crystal & space group & theory & lowest optical phonon at the zone centre (negative if imaginary) [cm⁻¹] \\
\hline
ZrSe & #194 & MACE-MPA-0 (machine-learned potential) & 133.8 \\